{"formula": "Cu2Sn3Pb", "sg": "Pn-3m, No. 224", "xc": "LDA", "bulk modulus K [GPa]": 83}
{"formula": "Cs2PuO2Br4", "sg": "C2/m, No. 12", "xc": "SevenNet-0 (machine-learned potential)", "bulk modulus K [GPa]": 7}
{"formula": "YRuZn4", "sg": "F-43m, No. 216", "xc": "HSE06", "bulk modulus K [GPa]": 114}
{"formula": "Ba4AsSe3", "sg": "Pm-3m", "xc": "PBEsol", "bulk modulus K [GPa]": 39}
{"formula": "Y2AuCd", "sg": "Fm-3m, No. 225", "xc": "r2SCAN", "bulk modulus K [GPa]": 77}
{"formula": "LaPd4Ag", "sg": "F-43m", "xc": "HSE06", "bulk modulus K [GPa]": 117}
{"formula": "Sr2CuMnO3Se", "sg": "P4/nmm, No. 129", "xc": "MACE-MPA-0 (machine-learned potential)", "bulk modulus K [GPa]": 64}
{"formula": "HfPtGe", "sg": "P6_3mc, No. 186", "xc": "PBEsol", "bulk modulus K [GPa]": 160}
{"formula": "SrAuGe3", "sg": "I4mm, No. 107", "xc": "r2SCAN", "bulk modulus K [GPa]": 74}
{"formula": "W2NbS5Te", "sg": "P3m1, No. 156", "xc": "GFN1-xTB (tight binding)", "bulk modulus K [GPa]": 67}
{"formula": "Ta4SnC2As", "sg": "P-6m2, No. 187", "xc": "PBEsol", "bulk modulus K [GPa]": 205}
{"formula": "SrMgPd2Hg", "sg": "I-4m2", "case": "on the lattice of SrMgPd2Zn", "xc": "PET-MAD-S 1.6 (machine-learned potential)", "bulk modulus K [GPa]": 90}
{"formula": "C6H8N3O5Re", "sg": "P-1", "xc": "rVV10", "bulk modulus K [GPa]": 15}
{"formula": "Ba2IrO4", "sg": "P2/m", "xc": "SevenNet-0 (machine-learned potential)", "bulk modulus K [GPa]": 68}
{"formula": "Zr2BAs", "sg": "Cmcm", "xc": "PET-OMat-S (machine-learned potential)", "bulk modulus K [GPa]": 116}
{"formula": "RbCrTe2O8", "sg": "P-3, No. 147", "xc": "PET-OMat-S (machine-learned potential)", "bulk modulus K [GPa]": 19}
{"formula": "FrAg2CuTe2", "sg": "C2/m, No. 12", "xc": "PBEsol", "bulk modulus K [GPa]": 13}
{"formula": "Fe2Mn", "sg": "Cmcm, No. 63", "xc": "PBEsol", "bulk modulus K [GPa]": 318}
{"formula": "Nb4AlGeC2", "sg": "P-6m2, No. 187", "xc": "HSEsol", "bulk modulus K [GPa]": 209}
{"formula": "SnSTe", "sg": "F-43m, No. 216", "xc": "HSE06", "bulk modulus K [GPa]": 36}
{"formula": "CdRhTe", "sg": "F-43m, No. 216", "xc": "r2SCAN", "bulk modulus K [GPa]": 102}
{"formula": "La3In2Ga", "sg": "P-3m1, No. 164", "xc": "PBEsol", "bulk modulus K [GPa]": 55}
{"formula": "AgTlO2", "sg": "R-3m, No. 166", "xc": "SevenNet-l3i5 (machine-learned potential)", "bulk modulus K [GPa]": 93}
{"formula": "InGa3P3Sb", "sg": "P3m1, No. 156", "xc": "PBEsol", "bulk modulus K [GPa]": 67}
{"formula": "Sr2PtO2F2", "sg": "I4/mmm, No. 139", "xc": "SevenNet-l3i5 (machine-learned potential)", "bulk modulus K [GPa]": 94}
{"formula": "RuNi5Cu4", "sg": "P4/mmm, No. 123", "xc": "PET-OMat-S (machine-learned potential)", "bulk modulus K [GPa]": 187}
{"formula": "MnCo4Ni4", "sg": "I4/mmm, No. 139", "xc": "MACE-MPA-0 (machine-learned potential)", "bulk modulus K [GPa]": 178}
{"formula": "Ga4AlB3Sb8", "sg": "Pmm2, No. 25", "xc": "PET-OMat-S (machine-learned potential)", "bulk modulus K [GPa]": 58}
{"formula": "Pt6Co5Si", "sg": "Cmmm, No. 65", "xc": "PET-OMat-S (machine-learned potential)", "bulk modulus K [GPa]": 188}
{"formula": "V3Fe", "sg": "Pm-3n, No. 223", "xc": "r2SCAN", "bulk modulus K [GPa]": 231}
{"formula": "Ba3Ta2CrO9", "sg": "P-3m1, No. 164", "xc": "PBEsol", "bulk modulus K [GPa]": 177}
{"formula": "Al2Mo5", "sg": "R-3m", "xc": "EAM (force field)", "bulk modulus K [GPa]": 169}